DFT results

Task: estimate the r²SCAN result for Ba2Ir4In13 in Cmc21.
Answer: states at the Fermi level 0.29 per eV per atom

Q: What does r2SCAN+U+rVV10 give for the francium sodium molybdenum chloride Fr2NaMoCl6 in Fm-3m?
A: The distance to the next valence band of its spin is 0.08 eV.

Q: What does r²SCAN give for Ca2LaPt in Pnma?
A: The resistivity times mean free path along worst axis is 47.3 ×10⁻¹⁶ Ω m² and the spin polarisation of current is 2 %.

Task: estimate the r2SCAN+rVV10 result for the silver copper niobium selenide AgCu2NbSe4 in P-42m.
Answer: nearest neighbours (Cu–Se) 2.42 Å, nearest neighbours (Nb–Se) 2.46 Å and nearest neighbours (Ag–Se) 2.63 Å

Q: What does r²SCAN give for intermetallic Fe6Rh5Pd in Immm?
A: The site moments (Pd) is 0.32 μB.

Task: estimate the r2SCAN+rVV10 result for the yttrium aluminum selenide YAlSe3 in Pm.
Answer: shear modulus 19.2 GPa, Young's modulus 48.2 GPa, Poisson ratio 0.26, density 4.27 g/cm³, hydrostatic bulk modulus 31.4 GPa and universal anisotropy index 1.0

Q: What does r²SCAN give for C2Cr4GeZn in P-6m2?
A: The plasma frequency is 2.89 eV, the rms Fermi velocity is 2.93 ×10⁵ m/s, the resistivity times mean free path is 21.4 ×10⁻¹⁶ Ω m², the lowest plasma frequency is 1.25 eV, the highest plasma frequency is 3.43 eV and the resistivity times mean free path along best axis is 15.7 ×10⁻¹⁶ Ω m².

Q: What does r²SCAN give for Ca2InGa in Fm-3m?
A: The interband ε2 (3 eV) is 8.6 and the interband ε2 (5 eV) is 4.8.

Task: estimate the HSE result for the barium aluminum chromium fluoride Ba2AlCr2F11 in P32.
Answer: calculated least direct gap 4.79 eV

Task: estimate the r2SCAN+rVV10 result for the francium selenide Fr2Se3 in Cmc21.
Answer: mean Bader basin volume (Fr) 43.3 Å³ and mean Bader basin volume (Se) 35.7 Å³

Task: estimate the r2SCAN+SOC result for CsTc3Se4Br2 in P21/c.
Answer: valence spin splitting 0.00 meV, valence spin splitting coefficient α 0.00 eV Å, conduction spin splitting 0.00 meV and conduction spin splitting coefficient α 0.00 eV Å

Q: What does r2SCAN+U give for β-tungsten oxide (O29W10)?
A: The mean Bader charge (W) is 3.21 e and the mean Bader charge (O) is -1.11 e.

Task: estimate the r2SCAN+U result for the rubidium silver plutonium bromide Rb2AgPuBr6 in P21/c.
Answer: energy above hull 17 meV/atom and density 4.76 g/cm³

Task: estimate the r2SCAN shifted to the HSE06 gap result for GdAuOSe in Cmme.
Answer: refractive index at long wavelengths 2.92, electronic permittivity 8.50, refractive index at 589 nm 3.41, birefringence at long wavelengths 0.168, birefringence at 589 nm 0.692 and onset of direct absorption at 1 per μm 1.94 eV

Task: estimate the r²SCAN result for the tantalum niobium boride TaNbB3 in Cmcm.
Answer: calculated band gap with spin-orbit coupling 0.00 eV

Q: What does r²SCAN give for the scandium ruthenium carbide Sc2Ru2C3 in C2/m?
A: The interband ε2 (3 eV) is 11 and the interband ε2 (5 eV) is 9.5.

Task: estimate the r²SCAN result for Ba3InTi2O9 in P-3m1.
Answer: electrons per atom (filled shells, Ti 3d) 2.0, band centre from the Fermi level (filled shells, Ti 3d) -2.74 eV, electrons per atom (filled shells, O 2p) 5.0 and band centre from the Fermi level (filled shells, O 2p) -1.79 eV

Task: estimate the r²SCAN result for the thorium ruthenium boride ThRu4B4 in I41/acd.
Answer: unscreened plasma energy of free electrons 1.46 eV, least unscreened plasma energy over polarisations 1.29 eV, lowest plasmon 17.99 eV, sunlight absorbed by an opaque piece 44 %, daylight through a 10 nm film 16 % and width of hyperbolic range 0.00 eV

Q: What does r²SCAN give for the lanthanum copper hafnium nitride LaCuHf2N4 in Cmcm?
A: The shear modulus is 120 GPa, the Young's modulus is 302 GPa, the Poisson ratio is 0.25, the density is 10.1 g/cm³, the hydrostatic bulk modulus is 204 GPa and the universal anisotropy index is 0.22.

Q: What does r²SCAN give for Sc3Se2Si in Immm?
A: The unscreened plasma energy of free electrons is 3.93 eV, the least unscreened plasma energy over polarisations is 3.65 eV, the lowest plasmon is 17.81 eV, the sunlight absorbed by an opaque piece is 59 %, the daylight through a 10 nm film is 38 % and the width of hyperbolic range is 0.00 eV.

Q: What does r²SCAN give for B2GeHf2Ru5 in P4/mbm?
A: The reflectance (450 nm) is 49 %, the reflectance (550 nm) is 45 %, the reflectance (633 nm) is 47 % and the reflectance (650 nm) is 47 %.

Q: What does r²SCAN give for intermetallic MgFeRh2 in Fm-3m?
A: The log moment slope with log volume is 0.44 and the hydrostatic bulk modulus is 171 GPa.

Q: What does r²SCAN give for intermetallic LaGa2Al in Ama2?
A: The width of hyperbolic range is 0.00 eV and the mean interband ε2 from 800 to 2500 nm is 40.

Q: What does r²SCAN give for the platinum aluminum germanide Pt6AlGe in P4/mmm?
A: The colour CIELAB (L*) is 82, the colour CIELAB (a*) is 2, the colour CIELAB (b*) is -3 and the colour CIELAB (C*) is 3.